Simulation summary

1. nitrogen substituting for oxygen in amorphous InGaZnO4, O site originally coordinated by Zn (1.91 Å) and three In (2.09, 2.18 and 2.27 Å): r²SCAN (remark: a learned potential made the glass; not checked against measurements, and a related check on crystals missed; one site in one model) reaction energy of filling the O vacancy (negative if favourable) (from ½N2, charge 0 when empty and -1 when filled, Fermi level at the conduction band minimum) 0.23 eV, reaction energy of filling the O vacancy (negative if favourable) (from ½N2, charge +2 when empty and -1 when filled, Fermi level at the conduction band minimum) -0.60 eV
2. AbC AcB-stacked antiparallel bilayer PtS2, stacking order: bottom → top, anions: uppercase, doping: symmetric dual gate, carrier temperature: 300 K, geometry: fixed: r2SCAN+rVV10 (remark: not checked against measurements) share of the carriers on layer 1 from the bottom with 3×10¹³ holes per cm² 0.54, share of the carriers on layer 2 from the bottom with 3×10¹³ holes per cm² 0.46, share of the carriers on layer 1 from the bottom with 1×10¹³ holes per cm² 0.54, share of the carriers on layer 2 from the bottom with 1×10¹³ holes per cm² 0.46, share of the carriers on layer 1 from the bottom with 0.3×10¹³ holes per cm² 0.54, share of the carriers on layer 2 from the bottom with 0.3×10¹³ holes per cm² 0.46
3. monoclinic Ga2O3, oxygen vacancy (VO), 3-coordinate O site, mean O–Ga bond length 1.91 Å, spin-only moments 1 μB (charge +1) and 0 μB (charge 0), charge 0 in a higher-lying local minimum: DD-r2SCAN (remark: one charge is never the lowest (negative U); such values missed their lab check) relaxation energy (charge +1, from the geometry of charge 0) 1.45 eV, Huang Rhys factor (charge +1, from the geometry of charge 0) 51, effective phonon energy (charge +1, along the +1/0 configuration coordinate) 25 meV, relaxation energy (charge 0, from the geometry of charge +1) 1.29 eV, Huang Rhys factor (charge 0, from the geometry of charge +1) 43, effective phonon energy (charge 0, along the +1/0 configuration coordinate) 25 meV
4. homogeneous gas reaction WO2Cl2 + N2H4 → WO(NH2NH)(OH)Cl2 (addition route): transition-state theory with Eckart tunneling on CCSD(T)//ωB97X-D3(BJ) (remark: not checked against measurements; may be far slower at low pressure; its basis overbinds saddles with such heavy atoms, so the barrier is probably too low) log10 of the rate constant in cm³ molecule⁻¹ s⁻¹ (100 °C, high-pressure limit) -20.6, log10 of the rate constant in cm³ molecule⁻¹ s⁻¹ (200 °C, high-pressure limit) -19.6, log10 of the rate constant in cm³ molecule⁻¹ s⁻¹ (300 °C, high-pressure limit) -18.8, log10 of the rate constant in cm³ molecule⁻¹ s⁻¹ (400 °C, high-pressure limit) -18.2
5. Ir [#225], close-packed A-step edge (square microfacet) on the (111) face, one atomic layer in height, derived from (557) without reconstruction, steps separated by terraces of width 13.3 Å: LDA on rescaled PBEsol geometries (remark: such dipoles came out smaller than the few measured ones) step dipole moment per period (positive if it lowers the work function) 0.132 D
6. perovskite SrZrO3, (110) film at 0% biaxial strain, space group P-1: PBEsol (remark: not checked against measurements) lowest zone-center optical phonon (20-atom cell, no LO-TO splitting) 95 cm-1, highest zone-center optical phonon (20-atom cell, no LO-TO splitting) 777 cm-1
7. In–As bond cleavage in In(OH)2(H2O)-AsH2 (a cluster model of InAs) by HF in aqueous solution, 3 additional explicit water molecules, 1 M etchant, pathway in which the metal first binds the incoming group: PBE0-D3(BJ)/SMD//B3LYP-D4 (remark: this method missed its lab check; includes the metal's uptake of water; the metal may hold too few waters) Gibbs energy of the reactant complex relative to the separated reactants (25 °C) -20.8 kJ/mol, Gibbs energy of the first intermediate relative to the separated reactants (with the bond whole and a new group other than water on the metal, 25 °C) -2.7 kJ/mol, Gibbs energy of the second transition state relative to the separated reactants (3 H transfers, 25 °C) 57.3 kJ/mol, Gibbs energy of the second intermediate relative to the separated reactants (with the bond whole and a new group other than water on the metal, 25 °C) 19.8 kJ/mol, Gibbs energy of the third transition state relative to the separated reactants (In-As breaks, 25 °C) 38.9 kJ/mol, Gibbs energy of the product complex relative to the separated reactants (25 °C) 28.3 kJ/mol
8. isolated slab with 5 metal-atom layers built from bulk P21/c Hf0.5Zr0.5O2 in the (-111) orientation, alternating Hf and Zr planes, +1.5% biaxial strain, clean surfaces: LDA on r2SCAN+rVV10 geometries (remark: not checked against measurements) surface energy (mean of both faces, relative to the equally strained crystal) 1.4 J/m², energy relative to the bulk monoclinic (P21/c) phase without strain 436.0 meV per cation, energy of the equally strained crystal that it was cut from relative to the bulk monoclinic (P21/c) phase without strain 41.8 meV per cation, magnitude of the difference between its faces' vacuum levels 0.01 eV